- Ni2Al3 [#164], (11-21) face, outer planes as cut: Ni/Al/Ni/Al at depths of 0.0/0.3/0.5/0.9 Å, axes: 4.0 × 4.0 × 4.9 Å: r²SCAN+rVV10//rev-vdW-DF2 (remark: not checked against measurements) E_vac − EF 4.5 eV
- Mo monomer on Rh(110): transition-state theory on RPBE with PBEsol's prefactor (remark: the same calculation in r2SCAN+rVV10 missed its lab check on barriers; the adatom is metastable, as it's lower once it enters or rearranges the surface) hop frequency per pathway in the second easiest direction at 25 °C 1.1e-16 s⁻¹, hop frequency per pathway in the second easiest direction at 100 °C 5.2e-11 s⁻¹, hop frequency per pathway in the second easiest direction at 250 °C 0.00015 s⁻¹, hop frequency per pathway in the second easiest direction at 400 °C 0.55 s⁻¹
- atomic F adsorbed on Si-terminated tetragonal MoSi2(112) precovered with 14.5 F per nm², 1.24 nm² cell: rev-vdW-DF2 (remark: this method missed its lab check on clean surfaces; the surface itself rearranges; the layer has a lower arrangement that the search missed; may include a further rebuilding of the surface) surface binding energy of the adsorbate, Eb (negative if bound) -4.92 eV, coverage-induced change in adsorption energy from the clean surface (positive if weaker) 0.69 eV
- scission of the Si-N bond of Si(NHSiH3)2(NH2)-NHSiH3 (a Si3N4 model cluster) by HF2⁻ in aqueous solution, 3 further explicit waters, etchant at 1 mol/L, associative path: ωB97M-V/SMD//B3LYP-D4 (remark: this method missed its lab check; probably overstates the barrier, as another protonated group would leave first; ωB97M-V's Si-N barriers are far below those from measured etch rates) Gibbs free energy of activation ΔG‡ at 25 °C for the greatest climb from the reactants or any previously reached minimum 79.8 kJ mol⁻¹, log10 of the pseudo-first-order Eyring rate constant per bond in s⁻¹ at 25 °C and 1 mol/L etchant -1.2, dilute-limit log k at 25 °C (k = second-order Eyring rate constant per bond in M⁻¹ s⁻¹) 4.8
- elemental silicon (Si) [#227], in shear on (111) along [11-2], other stresses relaxed: r2SCAN meta-GGA elastic strain energy per atom at a shear strain of 21% 133.0 meV/atom, elastic strain energy per atom at a shear strain of 24.5% 171.5 meV/atom, elastic strain energy per atom at a shear strain of 28% 211.9 meV/atom, elastic strain energy per atom at a shear strain of 31.5% 254.0 meV/atom, elastic strain energy per atom at a shear strain of 35% 296.4 meV/atom, elastic strain energy per atom at a shear strain of 38.5% 339.0 meV/atom
- acac* + CH3OH* → Hacac* + CH3O* on Ru(0001), Hacac: acetylacetone (enol), acac: acetylacetonate: RPBE//rev-vdW-DF2 (remark: not checked against measurements) reaction energy E_rxn, non-interacting separate adsorbates 0.02 eV
- free-standing Hf0.5Zr0.5O2 slab (parent phase: tetragonal P42/nmc, orientation: (110), cation layers: 2), indexed on a 3.6 × 3.6 × 5.2 Å cell, Hf and Zr in alternate planes, with 2 × (O replaced by 2 F) on each face per 26 Å² cell: one-shot HSE06 on r²SCAN+rVV10 orbitals and geometries (remark: not checked against measurements) ΔE_bulk of the parent phase relative to the m-phase (P21/c) 125.9 meV per cation
- h-boron nitride [#194], substitutional tantalum impurity at the boron site (Ta_B): G0W0 from r²SCAN + r²SCAN+rVV10 relaxation energies (remark: spin-orbit coupling matters here, and is left out; less sure for a partly filled d or f shell; an unsure finite-size correction; the host's gap may be too narrow; not converged with the cell's size; not checked against measurements) (+2/+1) double donor level above the valence band 2.25 eV
- clean W(110) surface, reaction HfCp2Me2 → Hf(C5H5)2Me* + Me* (HfCp2Me2 = bis(cyclopentadienyl)dimethylhafnium) at a full inhibitor layer of 3-hexyne (bound by hexyne → C6H9* + ½ H2; 3.4 per nm²), 1.48 nm² cell, gas at 10 Pa: transition-state theory on rev-vdW-DF2//r²SCAN+rVV10 (remark: not checked against measurements; with estimated vibrations) Arrhenius activation energy for reaction from the adsorbed state (250 °C) 2.84 eV, log10 of the rate constant from the adsorbed state in s⁻¹ at 250 °C -17.4, log10 of the fraction of impinging molecules that react at 250 °C -31.3
- vacant O site near the boundary between non-crystalline Al2O3 and non-crystalline In3GaZn2O8, 3.2 Å into the amorphous Al2O3 from interface 1, at a site bonded to 3 Al: HSE06 hybrid DFT (remark: one site in one model; shallow levels aren't counted; a lower structure may be missing) equilibrium charge state over the entire bandgap of amorphous In3GaZn2O8 2 e
- Zr4Al3 [#191], 0.2 at.% excess Al: PBEsol + dilute-defect thermodynamics (remark: the same calculation in r2SCAN missed its lab check on diffusion in compounds) effective Ea of diffusion by the Al vacancy mechanism at 300 °C, basal plane, sum of formation and migration energies 3.90 eV, total effective activation energy Q for diffusion perpendicular to the c axis by the Zr antisite/vacancy defect pair at 300 °C, sum of formation and migration terms 6.79 eV, effective activation energy for divacancy-mediated diffusion in the basal plane at 300 °C (formation + migration) 5.78 eV
- HfI4 on hydroxylated monoclinic HfO2(-111) with 2.3 terminal and 2.3 bridging OH per nm², coverage 0.76 per nm², intact: rev-vdW-DF2//r²SCAN+rVV10 (remark: not checked against measurements; at best metastable, as a reacted form is lower in r2SCAN+rVV10; a bond of the surface opens) adsorption energy, negative when adsorption is favourable -2.39 eV
- decomposition of surface-bound AlHI2 to surface-bound AlHI and iodine adatom on Cu(111): harmonic transition-state theory on RPBE//rev-vdW-DF2 base-10 logarithm of the forward reaction rate constant in s⁻¹ at 200 °C 11.6, base-10 logarithm of the forward reaction rate constant in s⁻¹ at 300 °C 11.7, base-10 logarithm of the forward reaction rate constant in s⁻¹ at 400 °C 11.9, log10 of the fraction of gas-phase collisions with the surface that lead to reaction at 300 °C 0.0
- a-SiCN:H with 21 at.% H (modeled as Si46N32C26H28), reaction Si-H + H2O → Si-OH + H2 of one molecule with one Si-H bond, at one 1.49 Å bond picked for a low transition state, with the attacked Si bonded to 1 H, 1 N and 2 C, and the leaving H to 1 Si, in the product: r²SCAN+rVV10 (remark: the glass is a bond-switching model) net charge on the attacked Si by Bader partitioning 2.80 e, partial charge (Bader) on the molecule's O -1.44 e
- amorphous multicomponent oxide with In, Ga and Zn cations in a mole ratio of 2:2:1, O atom (bonded to 1 In and 2 Ga at 1.85 to 2.15 Å), defect-free, quenched sample 5: r²SCAN with semicore states (remark: such values missed their lab check; a learned potential made the glass) NQCC C_Q for ¹⁷O 5.47 MHz
- In-Zn-O in the amorphous phase (In:Zn at. ratio 1:3), O atom (bonded to 1 In and 3 Zn; 3.46 Å from the defect) at interstitial H (charge -1; as a hydroxyl; nearest metals Zn at 2.0 Å, Zn at 2.2 Å, Zn at 2.6 Å, In at 2.6 Å and Zn at 2.7 Å): LAK on r²SCAN geometries (remark: such values missed their lab check; a learned potential made the glass; it may ionize in a larger cell; metals trap two of the electrons, and in HSE06 such forms are almost never as stable as charge +1) NQCC C_Q for ¹⁷O 2.28 MHz
- amorphous InGaZnO4 of low density (5.24 g/cm³), 24 Ga atoms, defect-free, quenched sample 7: LAK on r²SCAN geometries (remark: such values missed their lab check; a learned potential made the glass) mean abs(C_Q) of Ga-71 over all sites 17.5 MHz, ⟨abs(C_Q)⟩ of ⁷¹Ga over the 22 sites with 4 Ga–O bonds each 17.6 MHz
- OH-covered a-SiO2 with 4.1 OH nm⁻², reaction O-H* + Si(nPr)Cl3 → O-SiCl3* + C3H8 (first ligand exchange), 1.45 nm² cell: ωB97M-V//r²SCAN+rVV10 (remark: r2SCAN+rVV10 missed its lab check on barriers; one patch of a glass that a learned potential made) surface reaction barrier from the adsorbed reactant, E_act 2.28 eV, apparent activation energy (TS relative to the separated reactants) 1.41 eV, reverse barrier from the adsorbed products 3.17 eV, overall reaction barrier, maximum energy rise from any state to a subsequent state, including product desorption 2.28 eV
- zinc telluride (ZnTe), hydrogen–nitrogen complex (H_i–N_Te), charge 0, C3v symmetry, local vibrational mode: the 2nd highest of 5, a bend or wag of H across its bond to N, 2-fold degenerate: HSE06 at r²SCAN's lattice harmonic wavenumber for a supercell of 64 lattice sites with single-k-point sampling 878 cm^-1
- overall ALD reaction MoF6(g) + 6 Al(CH3)3(g) → Mo(s) + 6 Al(CH3)2F(g) + 3 C2H6(g): optB88-vdW//rev-vdW-DF2 (remark: this method missed its lab check, putting depositions too far uphill) reaction energy (electronic) -8.93 eV, free energy of reaction, ΔGr, at 200 °C and a partial pressure of 1 bar for each gas -9.71 eV, free energy of reaction, ΔGr, at 300 °C and a partial pressure of 1 bar for each gas -9.92 eV, free energy of reaction, ΔGr, at 400 °C and a partial pressure of 1 bar for each gas -10.12 eV
- amorphous multicomponent oxide with In, Ga and Zn cations in a mole ratio of 2:3:1, Ga atom (bonded to 4 O; 3.84 Å from the defect) at an O vacancy holding one H (charge -1; as H on metal; the missing O was bonded to 2 In, 1 Ga and 1 Zn; nearest metals In at 1.5 Å, In at 1.8 Å, In at 2.6 Å, In at 2.8 Å and Ga at 3.4 Å): LAK on r²SCAN geometries (remark: such values missed their lab check; a learned potential made the glass; metals trap two of the electrons, and in HSE06 such forms are almost never as stable as charge +1) nuclear quadrupole coupling constant C_Q of ⁷¹Ga 19.4 MHz
- gaseous RuCl(NH2), name: amidochlororuthenium: ωB97M-V without VV10//ωB97X-D3(BJ) magnitude of the dipole moment 3.60 D
- IrAl [#221], native aluminum interstitial (Al_i): RPBE (remark: the same calculation in r2SCAN missed its lab check on diffusion in compounds; a lower path may exist) activation barrier for hopping 0.27 eV
- bare (0001) facet of β-phase Si3N4, band of the antisymmetric Si-N stretch of N bonded to Hf and two Si (mixed with the Hf-N stretch of N bonded to Hf and two Si; one mode per cell) at the reacting site after the step Hf(NEtMe)4 → Hf(NEtMe)3* + NEtMe*, 1.5 nm² cell: DFT (PBEsol) (remark: such values missed their lab check in r2SCAN+rVV10; the product may have lower forms) band position (harmonic approximation) 929 cm^-1
- gaseous Ir(CO)3(NO)⁺, doublet, cation of: tricarbonyl(nitrosyl)iridium: ωB97X-D3(BJ) Hirshfeld atomic charge of Ir 0.13 e, minimum Hirshfeld charge on a single CO ligand 0.20 e, highest sum of the C and O Hirshfeld charges within one carbonyl ligand 0.22 e, Hirshfeld charge on the nitrosyl ligand 0.24 e, Hirshfeld spin population ρ_spin(Ir) 0.08, lowest Hirshfeld spin population among the carbonyl ligands 0.00
- N(CH3)2 adsorbed on Ni/Si-terminated NiSi(111), 1.16 nm² cell: rev-vdW-DF2 WF at 0.9 per nm² 4.46 eV, average QTAIM (Bader) charge per adsorbate at 0.9 nm⁻² -0.72 e, WF at 1.7 per nm² 4.13 eV, average QTAIM (Bader) charge per adsorbate at 1.7 nm⁻² -0.73 e, WF at 2.6 per nm² 3.89 eV, average QTAIM (Bader) charge per adsorbate at 2.6 nm⁻² -0.75 e
- the gas-phase reaction CoCp(CO) + Si(OH)(CH3)(OSiH3)2 → CoH(OSi(CH3)(OSiH3)2)Cp(CO), second reactant: a molecular model of a silanol beside a methyl; surface modeled: a low-k organosilicate: transition-state theory with Eckart tunneling on PBE0-D3(BJ)//ωB97X-D3(BJ) (remark: not checked against measurements; needs a change of spin, so may be far slower) base-10 logarithm of the bimolecular rate constant in cm³ molecule⁻¹ s⁻¹ for the singlet path at 100 °C in the high-pressure limit -29.8, base-10 logarithm of the bimolecular rate constant in cm³ molecule⁻¹ s⁻¹ for the singlet path at 200 °C in the high-pressure limit -27.4, base-10 logarithm of the bimolecular rate constant in cm³ molecule⁻¹ s⁻¹ for the singlet path at 300 °C in the high-pressure limit -25.7, base-10 logarithm of the bimolecular rate constant in cm³ molecule⁻¹ s⁻¹ for the singlet path at 400 °C in the high-pressure limit -24.5
- Ge in place of one Pt atom 2.3 Å below the Pt(111) surface: RPBE on rescaled rev-vdW-DF2 geometries (remark: the same calculation in rev-vdW-DF2 missed its lab check on pure metals) formation energy of substitutional Ge on the Pt site (referenced to the elemental solids) -1.02 eV, solute segregation energy (zero at the corresponding site 4.6 Å deep, negative where this site is more stable) -0.17 eV
- fifth transition state in the aqueous cleavage of the Si-N bond of Si(NH2)2F-NHSiH3 (a cluster model of silicon nitride) by H3PO4, 2 further explicit waters, etchant at 1 mol/L, associative path; at this point: H transfer: B3LYP-D4/C-PCM Si–N distance to the leaving group 1.868 Å, absolute value of the imaginary frequency 526 cm^-1
- S substituting for Al at the RuAl(110)/Ti-terminated TiN(111) coincidence interface, one solute atom per 1.64 nm², matched at 13:21 surface cells, rotated by 11.3°, TiN strained by 1.7% and -1.2%: RPBE (remark: not checked against measurements; an idealized interface, with no sites tried inside the TiN) energy change on moving the solute from a substitutional site in bulk RuAl to the most stable segregation site -1.16 eV
- the aqueous cleavage of the Si-H bond of SiH(SiH3)2-H (a cluster model of silicon) by water (helped by ethylenediamine), 3 further explicit waters, etchant at 1 mol/L, associative path: ωB97M-V/C-PCM//B3LYP-D4 (remark: this method missed its lab check) Gibbs free energy of activation ΔG‡ at 25 °C for the greatest climb from the reactants or any previously reached minimum 83.8 kJ mol⁻¹, log10 of the pseudo-first-order Eyring rate constant per bond in s⁻¹ at 25 °C and 1 mol/L etchant -1.9
- TiO2 (anatase, 8 f.u.) with In on 1 of the Ti sites and 1 H in interstitial positions, lowest arrangement found, stress-free, space group Cm, the ideal anatase cell's axes a ≤ b: PBEsol on r²SCAN+rVV10 geometries (remark: not checked against measurements) average oxygen Born charge along a -3.14 e, site-averaged b-axis Born effective charge of oxygen -2.82 e, mean oxygen Born dynamical charge along c -2.66 e, average hydrogen Born charge along a 0.79 e, site-averaged b-axis Born effective charge of hydrogen 0.38 e, mean hydrogen Born dynamical charge along c 0.37 e